Crystal	Symmetry	System	Method	Result
SrAgAuGe2	I-4m2, No. 119	-	PBEsol	density of states within about 0.2 eV of the Fermi level 0.305 states/eV per atom; shear modulus (Hill average) 34.04 GPa; Young's modulus (Hill average) 89.05 GPa; elastic constant C11 133.3 GPa; elastic constant C12 26.84 GPa; elastic constant C13 63.06 GPa
Nowotny–Juza LiZnAs	-	-1% uniaxial strain along [110]	SCAN+rVV10	energy relative to the unstrained cell 0.668 meV/atom; uniaxial stress, positive in tension -1.358 GPa